Calculated properties

Task: estimate the harmonic transition-state theory on rev-vdW-DF2 result for the reaction CH3C(C)CHC(CH3)CH2O* → CH3C(C)CHC(CH3)CHO* + H* on Ru(0001) (remark: this method missed its lab check on barriers).
Answer: log10 kf(200 °C) in s⁻¹ 7.9, log10 kf(300 °C) in s⁻¹ 8.9, log10 kf(400 °C) in s⁻¹ 9.6 and 300 °C reverse rate constant per site at unit coverages, log10(k/s⁻¹) 4.3

Task: estimate the harmonic transition-state theory on RPBE//rev-vdW-DF2 result for the reaction CCHCHCC* → CHCC* + CHC* on Mo(111) (remark: a much lower path may exist).
Answer: log10 kf(200 °C) in s⁻¹ 0.6, log10 kf(300 °C) in s⁻¹ 2.9, log10 kf(400 °C) in s⁻¹ 4.5 and 300 °C reverse rate constant per site at unit coverages, log10(k/s⁻¹) -1.1